Compound	Symmetry	System	Method	Theoretical band gap [eV]
InAl$_4$N$_2$As$_3$	I$\bar{4}$m2, No. 119	-	WC	0.00
Nb$_3$MnSi$_2$Sn$_2$	P$\bar{6}$m2, No. 187	-	HSEsol	0.00
Hf$_5$TaAlC$_3$	P3m1, No. 156	-	HSE06	0.00
ZrVCu$_2$Ga$_4$	P4mm, No. 99	+3% [100] uniaxial strain	HSE12s	0.00
BeCdGe$_2$P$_4$	I$\bar{4}$, No. 82	-	PBEsol	0.89
Y$_6$NiGe$_2$	P$\bar{6}$2m, No. 189	+2% (10$\bar{1}$0) biaxial strain	HISS	0.00
Sc5RhPd4	P4/mmm	+2% biaxial strain in the (100) plane	HSE06	0.00
CuAs2O6	P-1	-1.6% uniaxial strain along [010]	CAM-B3LYP	7.15